According to HSE06 on r2SCAN+rVV10 geometries, polar orthorhombic (Pca21) ZrO2 with La on 6.25% of the cation sites and compensating vacancies on 1.56% of the O sites ((111) film at +1% biaxial strain, one quasi-random Zr30La2O63 cell, uniform polarization reversal with oxygen crossing the cation planes, through Pbcm) (remark: not checked against measurements) has a switching barrier of 156.6 meV per formula unit.
According to PBEsol, polar orthorhombic (Pca21) HfO2 with Tb on 6.25% of the cation sites and compensating vacancies on 1.56% of the O sites (stress-free, one quasi-random Hf30Tb2O63 cell, uniform polarization reversal with oxygen crossing the cation planes, through Pbcm) (remark: not checked against measurements) has a switching barrier of 161.9 meV per formula unit, an energy of the reversed state relative to the start, with the dopants left in place of 3.2 meV per formula unit and a spontaneous polarization (half the charge switched along c) of 66.9 μC/cm².
According to HSE06 on r2SCAN+rVV10 geometries, wurtzite AlN with C on 4.17% of the anion sites and O on 4.17% of the anion sites (stress-free, Al48C2N44O2 cell, uniform polarization reversal through the layered hexagonal structure) (remark: not checked against measurements) has a switching barrier of 204.5 meV per formula unit.
According to PBEsol, ZrO2 (orthorhombic, Pca21, polar) with 1.56% of the anions replaced by Se (stress-free, Zr32O63Se cell, uniform polarization reversal through the tetragonal structure) (remark: not checked against measurements; the tetragonal structure is distorted) has a switching barrier of 60.3 meV per formula unit, an energy of the reversed state relative to the start, with the dopants left in place of 0.0 meV per formula unit and a spontaneous polarization (half the charge switched along c) of 56.7 μC/cm².
According to PBEsol, Zn0.67Mg0.33O (wurtzite), Sc content 4.17% of cation sites, compensating cation vacancies 2.08% of cation sites (stress-free, one quasi-random Zn29Mg16Sc2O48 cell, lowest unconstrained path found for polarization reversal in 48 formula units) (remark: not checked against measurements) has a switching barrier of 28.5 meV per formula unit.
According to r2SCAN+rVV10, polar orthorhombic (Pca21) Hf0.5Zr0.5O2 with Er on 6.25% of the cation sites and compensating vacancies on 1.56% of the O sites ((001) film at +2% biaxial strain, one quasi-random Hf15Zr15Er2O63 cell, uniform polarization reversal with oxygen crossing the cation planes, through Pbcm) (remark: not checked against measurements) has a switching barrier of 152.6 meV per formula unit, an energy of the reversed state relative to the start, with the dopants left in place of 4.3 meV per formula unit and a spontaneous polarization (half the charge switched along c) of 68.9 μC/cm².
According to PBEsol, wurtzite AlN with Be on 4.17% of the cation sites and Ge on 4.17% of the cation sites (stress-free, one quasi-random Al44Be2Ge2N48 cell, uniform polarization reversal through the layered hexagonal structure) (remark: not checked against measurements) has a switching barrier of 214.0 meV per formula unit, an energy of the reversed state relative to the start, with the dopants left in place of 0.3 meV per formula unit and a spontaneous polarization (half the charge switched along c) of 135.1 μC/cm².
According to r2SCAN+rVV10, polar orthorhombic (Pca21) HfO2 with Sr on 6.25% of the cation sites and compensating vacancies on 3.12% of the O sites ((111) film at 0% biaxial strain, one quasi-random Hf30Sr2O62 cell, uniform polarization reversal with the polar and spacer layers swapping roles) (remark: not checked against measurements) has a switching barrier of 71.6 meV per formula unit, an energy of the reversed state relative to the start, with the dopants left in place of 56.7 meV per formula unit, a spontaneous polarization (half the charge switched along c) of 46.3 μC/cm² and a spontaneous polarization (normal to the film) of 26.9 μC/cm².
At the r2SCAN+rVV10 level, polar orthorhombic (Pca21) HfO2 with Pr on 12.5% of the cation sites and compensating vacancies on 3.12% of the O sites (stress-free, one quasi-random Hf28Pr4O62 cell, lowest unconstrained path found for polarization reversal in 32 formula units) (remark: not checked against measurements; the polar phase is strongly distorted) shows a switching barrier of 61.5 meV per formula unit.
At the r2SCAN level, polar orthorhombic (Pca21) HfO2 with N on 3.12% of the anion sites and compensating vacancies on 1.56% of the O sites ((111) film at -2% biaxial strain, Hf32O61N2 cell, uniform polarization reversal through the tetragonal structure) (remark: not checked against measurements; the tetragonal structure is distorted) shows a switching barrier of 57.9 meV per formula unit, an energy of the reversed state relative to the start, with the dopants left in place of 28.5 meV per formula unit and a spontaneous polarization (half the charge switched along c) of 51.2 μC/cm².
According to PBEsol, polar orthorhombic (Pca21) ZrO2 with Mg on 3.12% of the cation sites and Ta on 6.25% of the cation sites (stress-free, one quasi-random Zr29Ta2MgO64 cell, uniform polarization reversal with oxygen crossing the cation planes, through Pbcm) (remark: not checked against measurements) has a switching barrier of 133.2 meV per formula unit, an energy of the reversed state relative to the start, with the dopants left in place of -0.9 meV per formula unit and a spontaneous polarization (half the charge switched along c) of 67.2 μC/cm².
According to r2SCAN, Be-Ge co-doped wurtzite AlN with 25% Be and 25% Ge on the cation sites (stress-free, one quasi-random Al24Be12Ge12N48 cell, uniform polarization reversal through the layered hexagonal structure) (remark: not checked against measurements) has a switching barrier of 381.3 meV per formula unit, an energy of the reversed state relative to the start, with the dopants left in place of 6.2 meV per formula unit and a spontaneous polarization (half the charge switched along c) of 143.4 μC/cm².
According to PBEsol, polar orthorhombic Hf0.5Zr0.5O2 (space group 29) with cation-site Mg at 6.25% and compensating O vacancies on 3.12% of the O sublattice ((111) film at 0% biaxial strain, one quasi-random Hf15Zr15Mg2O62 cell, lowest unconstrained path found for polarization reversal in 32 formula units) (remark: not checked against measurements) has a switching barrier of 24.3 meV per formula unit.
At the r2SCAN level, Mg-Zr co-doped wurtzite AlN with 16.7% Mg and 16.7% Zr on the cation sites ((0001) film at 0% biaxial strain, one quasi-random Al32Mg8Zr8N48 cell, uniform polarization reversal through the layered hexagonal structure) (remark: not checked against measurements) shows a switching barrier of 263.1 meV per formula unit, an energy of the reversed state relative to the start, with the dopants left in place of -5.7 meV per formula unit and a spontaneous polarization (half the charge switched along c) of 115.2 μC/cm².
At the r2SCAN+rVV10 level, polar orthorhombic (Pca21) ZrO2 with Ba on 3.12% of the cation sites and W on 3.12% of the cation sites (stress-free, one quasi-random Zr30BaWO64 cell, uniform polarization reversal through the tetragonal structure) (remark: not checked against measurements) shows a switching barrier of 29.6 meV per formula unit, an energy of the reversed state relative to the start, with the dopants left in place of -11.8 meV per formula unit and a spontaneous polarization (half the charge switched along c) of 52.1 μC/cm².
At the r2SCAN level, polar orthorhombic (Pca21) ZrO2 with Lu on 6.25% of the cation sites and compensating vacancies on 1.56% of the O sites ((111) film at 0% biaxial strain, one quasi-random Zr30Lu2O63 cell, uniform polarization reversal through the tetragonal structure) (remark: not checked against measurements) shows a switching barrier of 31.1 meV per formula unit, an energy of the reversed state relative to the start, with the dopants left in place of 8.6 meV per formula unit and a spontaneous polarization (half the charge switched along c) of 47.1 μC/cm².
At the HSE06 on r2SCAN+rVV10 geometries level, wurtzite Zn0.67Mg0.33O with Si on 2.08% of the cation sites and compensating vacancies on 2.08% of the cation sites (stress-free, one quasi-random Zn30Mg16SiO48 cell, lowest unconstrained path found for polarization reversal in 48 formula units) (remark: not checked against measurements) shows a switching barrier of 53.9 meV per formula unit.
At the r2SCAN+rVV10 level, wurtzite Al0.75Sc0.25N with Ca on 4.17% of the cation sites and O on 4.17% of the anion sites (stress-free, one quasi-random Al34Sc12Ca2N46O2 cell, lowest unconstrained path found for polarization reversal in 48 formula units) (remark: not checked against measurements) shows a switching barrier of 69.9 meV per formula unit.
According to LDA, wurtzite AlN with Be on 12.5% of the cation sites and Sn on 12.5% of the cation sites (stress-free, one quasi-random Al36Be6Sn6N48 cell, lowest unconstrained path found for polarization reversal in 48 formula units) (remark: not checked against measurements) has a switching barrier of 75.2 meV per formula unit.
At the r2SCAN+rVV10 level, AlN (wurtzite), Zr content 6.25% of cation sites, compensating cation vacancies 2.08% of cation sites ((0001) film at +2% biaxial strain, one quasi-random Al44Zr3N48 cell, uniform polarization reversal through the layered hexagonal structure) (remark: not checked against measurements) shows a switching barrier of 201.2 meV per formula unit, an energy of the reversed state relative to the start, with the dopants left in place of 0.1 meV per formula unit and a spontaneous polarization (half the charge switched along c) of 115.3 μC/cm².
According to r2SCAN+rVV10, polar orthorhombic Hf0.5Zr0.5O2 (space group 29) with cation-site Sc at 12.5% and compensating O vacancies on 3.12% of the O sublattice ((001) film at 0% biaxial strain, one quasi-random Hf14Zr14Sc4O62 cell, uniform polarization reversal with the polar and spacer layers swapping roles) (remark: not checked against measurements) has a switching barrier of 38.8 meV per formula unit, an energy of the reversed state relative to the start, with the dopants left in place of 28.2 meV per formula unit and a spontaneous polarization (half the charge switched along c) of 40.8 μC/cm².
According to PBEsol, Zn-Si co-doped wurtzite AlN with 16.7% Zn and 16.7% Si on the cation sites ((0001) film at -2% biaxial strain, one quasi-random Al32Zn8Si8N48 cell, uniform polarization reversal through the layered hexagonal structure) (remark: not checked against measurements) has a switching barrier of 599.4 meV per formula unit, an energy of the reversed state relative to the start, with the dopants left in place of 0.4 meV per formula unit and a spontaneous polarization (half the charge switched along c) of 146.9 μC/cm².
At the HSE06 on r2SCAN+rVV10 geometries level, layer-ordered wurtzite AlN with all dopants in every second basal plane (Mg on 12.5% and Hf on 12.5% of all cation sites) (stress-free, Al36Mg6Hf6N48 cell, uniform polarization reversal through the layered hexagonal structure) (remark: not checked against measurements) shows a switching barrier of 139.9 meV per formula unit.
At the r2SCAN level, polar orthorhombic Hf0.5Zr0.5O2 (space group 29) with cation-site Zn at 3.12% and compensating O vacancies on 1.56% of the O sublattice ((111) film at -2% biaxial strain, one quasi-random Zr16Hf15ZnO63 cell, uniform polarization reversal with oxygen crossing the cation planes, through Pbcm) (remark: not checked against measurements) shows a switching barrier of 140.1 meV per formula unit, an energy of the reversed state relative to the start, with the dopants left in place of 1.8 meV per formula unit and a spontaneous polarization (half the charge switched along c) of 66.0 μC/cm².